Computed values

Mg6S5Se in P3m1 was studied in PET-MAD-S 1.6 (machine-learned potential), where its ΔEf equals -1.64 eV atom⁻¹.
RuNi2Si6 in P-3m1 was studied in GGA-PBE, where its atomic volume equals 14.0 Å³/atom.
ordered Hf0.2Ti0.8Se2 in P-3m1 (-1.2% biaxial strain in the (0001) plane) was studied in PBE+D3(BJ), where its cell parameter a equals 3.491 Å, its lattice parameter c equals 29.57 Å, its density equals 6.168 g cm⁻³, its average nearest-neighbor distance equals 2.560 Å, its smallest first-neighbour distance of selenium equals 2.542 Å and its maximum first-shell bond length around selenium equals 2.628 Å.
Within GGA-PBE, ordered Hf0.25Zr0.75O2 in P-4m2 (-1% uniaxial strain along [001]) is found to have an atomic volume of 11.4 Å³/atom.
Within GGA-PBEsol, TaWCrC in P-3m1 (+2.4% uniaxial strain along [0001], other dimensions held) is found to have a density of states N(E) averaged over approximately EF ± 0.2 eV of 0.867 states/eV per atom.
A sheet of Ti2Cl3Br3 was studied in PW91, where its magnetization M equals 0.25 Bohr magnetons per atom.
LiMgPtSn in F-43m was studied in WC+SOC, where its density of states N(E) averaged over approximately EF ± 0.2 eV equals 0.270 states/eV per atom and its average Fermi velocity equals 9.305 10⁵ m/s.
t-zirconium dioxide (+2.4% uniaxial strain along [110]) was studied in GGA-PBEsol (remark: doubtful), where its orientationally averaged effective hole mass (harmonic average) equals 1.376 m_0.
Ni2Sn in P6_3/mmc was studied in GGA-PBEsol, where its density of states N(E) averaged over approximately EF ± 0.2 eV equals 0.607 states/eV per atom, its arithmetic mean of the Voigt and Reuss shear moduli equals 43.54 GPa, its VRH Young's modulus equals 120.3 GPa, its C11 equals 257.5 GPa, its C12 equals 192.2 GPa and its C13 equals 79.66 GPa.
Within LDA, ordered Y3Sc0.5Al0.5N4 in C2/m (remark: doubtful: the gap is so narrow that the bands may be crossed or inverted) is found to have a calculated lowest direct band-gap energy E_dir of 0.384 eV.
Within GGA-PBEsol, cubic perovskite strontium hafnate is found to have a ΔEf of -3.37 eV atom⁻¹. As measured, SrHfO3 (Pnma) has a formation enthalpy of -426.26 kcal/mol (298 K).
ReTaAs3 in Cm (+1% biaxial strain in the (100) plane) was studied in SevenNet-l3i5 (machine-learned potential), where its atomic volume equals 18.2 Å³/atom.